HSE06 gives monoclinic AgInGa4Te8 (C2) a calculated largest eigenvalue gap in the neighborhood of the Fermi level of 0.931 eV and a calculated energy gap between occupied and unoccupied states of 0.931 eV.

PBEsol predicts that a thin (001)-oriented layer of TaPt2 (thickness ≈ 8 Å, indexed as {11-20} in the underlying hexagonal cell, Nb substituted for the outermost Ta) has a mean NN distance of 2.618 Å, a separation of the outermost nuclei along the surface normal of 7.093 Å and a shortest interatomic distance between a substituted site and the remainder of the film of 2.595 Å.

vdW-DF3-opt2 gives tetragonal Ca4PbTe5 (I4/mmm) a calculated band-gap energy of 1.30 eV.

r2SCAN predicts that Ga substituting for Al (next to 6 Al, 3 Co, 4 Ir and 1 Rh) in Ir2RhCoAl4 (R-3m) (1 in 16) has a density of states N(E) averaged over approximately E_F ± 0.4 eV of 0.358 states/eV per atom.

r2SCAN+SOC gives tetragonal Ca3PbCu4As4F4 (I4mm) (remark: doubtful: it includes the strain energy of another functional's geometry) a formation energy per atom of -1.67 eV per atom.

r2SCAN+D3(BJ) predicts that a free-standing 2D crystal of rhombohedral CaI2 (R-3m) (1L) has an energy of cleavage of 0.16 J/m².

optB86b-vdW predicts that a Lu_Hf center (15-fold site) in triclinic Hf2TiPd4As4 (P1) (1/6 substitution) (remark: doubtful: it includes the strain energy of another functional's geometry) has a substitution energy E_sub of -0.45 eV.

r2SCAN predicts that a Cd_i^0 center in trigonal EuCd2Sb2 (P-3m1) (supercell size: 30 atoms, reference: pure elements) (remark: doubtful: it includes the strain energy of another functional's geometry) has a ΔE_f of 1.88 eV.

LDA predicts that a (11-20)-oriented surface of rhombohedral AgInSeTe (R3m) (6.7 Å thick layer) has an ionization potential of 5.26 eV.

GAM predicts that the (010) surface of Ga3AlSeTe5 (Cm) (6.2 Å film) has an EA of 3.78 eV.

HSE06 predicts that Ir2BiSbSe2 (P21) has a crystallographic density D_x of 11.89 g/cm³, a mean NN distance of 2.567 Å, an a of 6.247 Å, a b lattice parameter of 6.246 Å, a unit-cell edge length c of 6.251 Å and an angle between the a and c axes of the conventional cell of 90.72 °.

PBEsol gives Y6NiSiGe (P-6) a bulk modulus B of 67 GPa.

HSE06 gives a (11-20)-oriented surface of trigonal Zr2Ni4ZnAl (P-3m1) (10.1 Å thick layer) a calculated band-gap energy of 0.00 eV.

r2SCAN+SOC gives a (11-20)-oriented surface of rhombohedral BaRh2Zn (R-3m) (8.8 Å thick layer) a γ_surf of 1.14 J/m².

mBEEF gives a Mn_Si center in A15 Nb3Si (12.5% Mn substitution) a density of states N(E) averaged over approximately E_F ± 0.4 eV of 0.898 states/eV per atom.

sX-LDA gives AlGaTeSe4 (I-4) a hole eff. mass (directional harmonic avg.) of 0.933 m_0.

HISS predicts that an In_W center in a sheet of WMoS3Se (1/6 substitution) (remark: doubtful) has an ionization potential of 6.39 eV.

r2SCAN predicts that a (100)-oriented surface of tetragonal NdRu2Ge2 (I4/mmm) (8.4 Å thick layer) has a γ_surf of 2.02 J/m².

PBEsol predicts that orthorhombic BeZn2S3 (Imm2) (remark: without LO-TO splitting) has an ω_max(Γ) of 545 cm^-1.

HSE06 predicts that a V_Ca^0 center in tetragonal BaCaMg (I4mm) (27-atom supercell) has a density of states N(E) averaged over approximately E_F ± 0.4 eV of 0.949 states/eV per atom.

r2SCAN gives monoclinic Ag4Hg2Sn2Se7S (Pm) an average distance between Se and its 4 nearest neighbours of 2.642 Å and an average distance between S and its 4 nearest neighbours of 2.527 Å.

MS-PBEl predicts that a Sc_Ti center in B11 TiAg (1/16 substitution) has a density of states N(E) averaged over approximately E_F ± 0.4 eV of 0.523 states/eV per atom.

vdW-DF2 predicts that a (100)-oriented surface of orthorhombic CdHg2SSe2 (Cmc2_1) (6.4 Å thick layer) has an EA of 4.86 eV.

r2SCAN+rVV10 gives rhombohedral Ga2Al3PAs4 (R3m) a hole eff. mass (directional harmonic avg.) of 0.240 m_0.

PET-OMat-S (machine-learned potential) predicts that a W_Ni^0 center in tetragonal WCo2Ni (P4/mmm) (supercell size: 32 atoms, reference: pure elements) has a ΔE_f of 0.73 eV.

r2SCAN gives a (11-20)-oriented surface of hexagonal YHfPt4Ga2 (P-6m2) (4.3 Å thick layer) an electron work function of 4.24 eV.

optPBE-vdW predicts that a Pd_Au center in orthorhombic AuCuAl (Ama2) (1/12 substitution) has a density of states N(E) averaged over approximately E_F ± 0.4 eV of 0.269 states/eV per atom.

SCAN+rVV10 gives a Mn_Hg center in zinc blende HgSe (1/16 substitution) a cell spin magnetic moment of 4.928 μB and a max. atomic spin moment m_s of 4.349 μB.

PET-OMat-S (machine-learned potential) gives a P_Se center in tetragonal ordered CdS0.5Se0.5 (P-4m2) (1/8 substitution) a substitution energy E_sub of 1.76 eV.

PBEsol predicts that a (11-20)-oriented surface of trigonal Sr2CN2F2 (P-3m1) (10.0 Å thick layer) has an ionization potential of 4.04 eV.

HSE06 gives a V_Mo^0 center in trigonal CsFeMo2O8 (P-3) (supercell size: 36 atoms, reference: pure elements) (remark: not the ground state; doubtful: it includes the strain energy of another functional's geometry) a ΔE_f of 11.49 eV.

r2SCAN gives a C_i^0 center in rhombohedral Ge6C (R3m) (42-atom supercell) a maximum change in position of a host atom of 0.886 Å.